Simulation summary

crystal  symmetry  system  functional  result
indium phosphide (InP)  -  -  the study of doping limits (r2SCAN+rVV10, against HSE06's band edges)  n-type doping limit below the CBM -0.85 eV; p-type doping limit above the VBM -0.44 eV
Rb3Ca2F7  P42/mnm  -  r²SCAN  net magnetic moment μ 0.00 μB/atom
ordered Sc0.5Ga0.5N  Pmc21  -  HSE  formation energy -1.12 eV/atom
PaSbO5  C2/c  -  r²SCAN  V/N 14.2 Å3/atom
CaNiIr  Imma  -  r²SCAN  density ρ 9.84 g/cm3; E_compound − E_competing phases 20 meV/atom; cohesive energy Ec 5.02 eV/atom; DOS(EF) 0.65 per eV per atom
Ga2AlN3  Cmc21  neutral V_N  r²SCAN  net magnetic moment of the vacancy supercell relative to the pristine supercell 1 μ_B
Gd2Te5  Cmcm  -  r2SCAN+rVV10  formation energy -1.23 eV/atom
La5BiTe4  I4/mmm  -  r2SCAN+rVV10  elongation of the Wulff polyhedron 1; flatness of the Wulff construction 1.04; mean specific surface energy of the Wulff polyhedron 0.59 J m-2; E_form (5 nm NP) -1.553 eV/atom; ECS sphericity 0.81; A({001})/A_total from the Wulff construction 34.1 %